First-principles data

BaCuAmO2(BO3) (P4bm) | r2SCAN meta-GGA | density of states effective mass for electrons 3.4 m_0 | effective density of states for electrons at T = 300 K 1.5e+20 per cm³ | energy of the next same-spin conduction band above the lowest conduction band 0.66 eV | effective hole mass 21 m_0 | density-of-states mass md* for holes 15 m_0 | effective density of states at the valence band edge at 300 K 1.4e+21 per cm³
SrY2S4 (I-42d) | r2SCAN meta-GGA | density of states effective mass for electrons 1.2 m_0 | effective density of states for electrons at T = 300 K 3.1e+19 per cm³ | E_CB2 − E_CB1 0.01 eV | effective hole mass 1.2 m_0 | density-of-states mass md* for holes 3.5 m_0 | effective density of states at the valence band edge at 300 K 1.6e+20 per cm³
KRhO2 (P63/mmc) | r2SCAN meta-GGA | density of states effective mass for electrons 4.8 m_0 | effective density of states for electrons at T = 300 K 2.7e+20 per cm³ | E_CB2 − E_CB1 0.07 eV | effective hole mass 5.4 m_0 | density-of-states mass md* for holes 11 m_0 | effective density of states at the valence band edge at 300 K 9.4e+20 per cm³
Sr3LaCo2O8 (Cm) | r2SCAN+U | density of states effective mass for electrons 3.9 m_0 | effective density of states for electrons at T = 300 K 2e+20 per cm³ | energy of the next same-spin conduction band above the lowest conduction band 0.22 eV | effective hole mass 0.46 m_0 | density-of-states mass md* for holes 1.0 m_0 | effective density of states at the valence band edge at 300 K 2.5e+19 per cm³
Li2AcAlO4 (I-42m) | r2SCAN meta-GGA | density of states effective mass for electrons 0.46 m_0 | effective density of states for electrons at T = 300 K 7.8e+18 per cm³ | E_CB2 − E_CB1 0.51 eV | effective hole mass 1.2 m_0 | density-of-states mass md* for holes 4.1 m_0 | effective density of states at the valence band edge at 300 K 2.1e+20 per cm³
Ba2La3Cr3Ti2O15 (Cmmm) | r2SCAN+U | density of states effective mass for electrons 5.7 m_0 | effective density of states for electrons at T = 300 K 3.4e+20 per cm³ | energy of the next same-spin conduction band above the lowest conduction band 0.00 eV | effective hole mass 6.2 m_0 | density-of-states mass md* for holes 10 m_0 | effective density of states at the valence band edge at 300 K 8.3e+20 per cm³
Ag2TeSe2S (Cc) | r2SCAN+rVV10 | density of states effective mass for electrons 0.57 m_0 | effective density of states for electrons at T = 300 K 1.1e+19 per cm³ | E_CB2 − E_CB1 0.42 eV | effective hole mass 0.58 m_0 | density-of-states mass md* for holes 0.76 m_0 | effective density of states at the valence band edge at 300 K 1.7e+19 per cm³
La4SeS5 (Immm) | r2SCAN+rVV10 | density of states effective mass for electrons 1.3 m_0 | effective density of states for electrons at T = 300 K 3.6e+19 per cm³ | E_CB2 − E_CB1 2.04 eV | effective hole mass 1.1 m_0 | density-of-states mass md* for holes 2.9 m_0 | effective density of states at the valence band edge at 300 K 1.2e+20 per cm³